First-principles data

LaPS (Pnma) by r2SCAN => vibrational Helmholtz energy A_vib at 50 K 37 meV per atom, vibrational Helmholtz energy A_vib at 100 K 34 meV per atom, vibrational Helmholtz energy A_vib at 200 K 18 meV per atom, vibrational Helmholtz energy A_vib at 298 K -8 meV per atom, vibrational Helmholtz energy A_vib at 600 K -131 meV per atom, vibrational Helmholtz energy A_vib at 1000 K -352 meV per atom
PdF5 (C2/c) by r2SCAN+rVV10 => vibrational Helmholtz energy A_vib at 50 K 58 meV per atom, vibrational Helmholtz energy A_vib at 100 K 56 meV per atom, vibrational Helmholtz energy A_vib at 200 K 44 meV per atom, vibrational Helmholtz energy A_vib at 298 K 23 meV per atom, vibrational Helmholtz energy A_vib at 600 K -77 meV per atom, vibrational Helmholtz energy A_vib at 1000 K -266 meV per atom
MgSb (Pbca, no. 61) by r2SCAN+rVV10 => vibrational Helmholtz energy A_vib at 50 K 28 meV per atom, vibrational Helmholtz energy A_vib at 100 K 22 meV per atom, vibrational Helmholtz energy A_vib at 200 K 0.0 meV per atom, vibrational Helmholtz energy A_vib at 298 K -34 meV per atom, vibrational Helmholtz energy A_vib at 600 K -180 meV per atom, vibrational Helmholtz energy A_vib at 1000 K -433 meV per atom
YTiSbO6 (P-31c, no. 163) by r2SCAN => vibrational Helmholtz energy A_vib at 50 K 70 meV per atom, vibrational Helmholtz energy A_vib at 100 K 69 meV per atom, vibrational Helmholtz energy A_vib at 200 K 61 meV per atom, vibrational Helmholtz energy A_vib at 298 K 46 meV per atom, vibrational Helmholtz energy A_vib at 600 K -34 meV per atom, vibrational Helmholtz energy A_vib at 1000 K -196 meV per atom
Ag2InGaO4 (P-3m1, no. 164) by r2SCAN => vibrational Helmholtz energy A_vib at 50 K 55 meV per atom, vibrational Helmholtz energy A_vib at 100 K 53 meV per atom, vibrational Helmholtz energy A_vib at 200 K 39 meV per atom, vibrational Helmholtz energy A_vib at 298 K 18 meV per atom, vibrational Helmholtz energy A_vib at 600 K -86 meV per atom, vibrational Helmholtz energy A_vib at 1000 K -280 meV per atom
Sr5As4 (Cmce, no. 64) by r2SCAN+rVV10 => vibrational Helmholtz energy A_vib at 50 K 21 meV per atom, vibrational Helmholtz energy A_vib at 100 K 15 meV per atom, vibrational Helmholtz energy A_vib at 200 K -10 meV per atom, vibrational Helmholtz energy A_vib at 298 K -47 meV per atom, vibrational Helmholtz energy A_vib at 600 K -206 meV per atom, vibrational Helmholtz energy A_vib at 1000 K -475 meV per atom
Zn2SiS4 (I-42m) by r2SCAN => vibrational Helmholtz energy A_vib at 50 K 47 meV per atom, vibrational Helmholtz energy A_vib at 100 K 44 meV per atom, vibrational Helmholtz energy A_vib at 200 K 30 meV per atom, vibrational Helmholtz energy A_vib at 298 K 7 meV per atom, vibrational Helmholtz energy A_vib at 600 K -104 meV per atom, vibrational Helmholtz energy A_vib at 1000 K -308 meV per atom
CaBiSbO6 (P-31c, no. 163) by r2SCAN => vibrational Helmholtz energy A_vib at 50 K 66 meV per atom, vibrational Helmholtz energy A_vib at 100 K 64 meV per atom, vibrational Helmholtz energy A_vib at 200 K 55 meV per atom, vibrational Helmholtz energy A_vib at 298 K 38 meV per atom, vibrational Helmholtz energy A_vib at 600 K -48 meV per atom, vibrational Helmholtz energy A_vib at 1000 K -219 meV per atom